HSE06 hybrid DFT predicts that the NiCo₂Ge₂(11-20) surface (P-6m2, No. 187) (film 5.8 angstroms in thickness) (remark: not the ground state) has a density of states within about 0.2 eV of the Fermi energy of 0.246 states/eV per atom, a spin polarisation of the electronic states near the Fermi level of 24.27 % and a maximum site-projected spin moment of 1.964 Bohr magnetons.
DFT (PBEsol) gives the Pt₅Ni₄(110) surface (I4/mmm, No. 139) (film 5.7 angstroms in thickness) a density of states within about 0.2 eV of the Fermi energy of 1.640 states/eV per atom, a spin polarisation of the electronic states near the Fermi level of -39.73 % and a maximum site-projected spin moment of 0.802 Bohr magnetons.
DFT (PBEsol) gives the (10-10) surface of Sc3Ir2In3 (P-62m) (19.2 Å film) (remark: doubtful) a density of states within about 0.2 eV of the Fermi energy of 0.601 states/eV per atom.
HSE12s gives the Pt₈In(100) surface (I4/mmm, No. 139) (film 16.8 angstroms in thickness) a density of states within about 0.2 eV of the Fermi energy of 0.748 states/eV per atom.
DFT (PBEsol) gives the Ti₄SnC₂Se(11-20) surface (P-6m2, No. 187) (film 4.8 angstroms in thickness) a density of states within about 0.2 eV of the Fermi energy of 0.420 states/eV per atom.
optPBE-vdW gives CaY₂Ag₆ (P6/mmm, No. 191) a density of states within about 0.2 eV of the Fermi energy of 0.625 states/eV per atom.
DFT-LDA predicts that iron tetranitride (FeN₄) (P-1, No. 2) has a density of states within about 0.2 eV of the Fermi energy of 0.380 states/eV per atom and a maximum site-projected spin moment of 0.104 Bohr magnetons.
MS1 predicts that InSn₃ (P-6m2, No. 187) has a density of states within about 0.2 eV of the Fermi energy of 0.460 states/eV per atom and an avg. Fermi velocity vF of 11.23 10⁵ m/s.
HSE12s predicts that the TaPt(101) surface (P4/mmm, No. 123) (film 18.4 angstroms in thickness) has a density of states within about 0.2 eV of the Fermi energy of 0.577 states/eV per atom.
DFT (PBEsol) gives the Mg₄PdBi(001) surface (C2/c, No. 15) (film 10.5 angstroms in thickness) a density of states within about 0.2 eV of the Fermi energy of 0.340 states/eV per atom.
r2SCAN meta-GGA gives ScPdAg (I4mm, No. 107) a density of states within about 0.2 eV of the Fermi energy of 0.579 states/eV per atom and an avg. Fermi velocity vF of 4.328 10⁵ m/s.
PBEsol+SOC predicts that a (001)-cut slab of MoPt₂ (thickness: approx. 12 Å) has a density of states within about 0.2 eV of the Fermi energy of 0.831 states/eV per atom.